PBEsol+D3 gives potassium lanthanum tin oxide (KLaSn₂O₆) (I4̄2m) (-1.5% biaxial strain parallel to (001)) a cell volume per atom of 13.1 Å³/atom.
TPSS gives indium copper oxide (InCu₃O₂) (Pmma) a DOS near EF (about ±0.4 eV) of 0.159 states/eV per atom.
GFN1-xTB (tight binding) predicts that AlAs₆B₅ (Amm2) has a cell volume per atom of 18.1 Å³/atom.
r²SCAN gives ordered Zr₀.₅Ti₀.₅S₂ (P4̄m2) a calculated energy band gap of 0.50 eV.
PBE0@PBE gives Na2ClF (P4/mmm) a calculated minimum direct band gap of 7.937 eV.
MACE-MPA-0 (machine-learned potential) predicts that zirconium molybdenum nitride (ZrMoN₂) (P6̄m2) (+0.5% biaxial strain parallel to (0001)) has a strain energy per atom of 0.884 meV/atom and an average in-plane stress (σxx + σyy)/2 (tensile > 0) of 2.497 GPa.
PBEsol gives Hf2ZrNbO8 (Amm2) (+1% biaxial strain in the (010) plane, other dimensions held) (remark: doubtful: the average over energy may be far from the value at the Fermi level itself, and can even change the other way) a DOS near EF (about ±0.4 eV) of 0.301 states/eV per atom.
LDA gives MnFe₂Co intermetallic (P6̄m2) a calculated energy band gap of 0.00 eV.